Computed values

[GGA-PBEsol] tetragonal InCuGeS4 (I-4): calculated VBM–CBM gap = 1.1 eV
[PBE+D3(BJ)] hexagonal WVSe4 (P-6m2): calculated VBM–CBM gap = 0.0 eV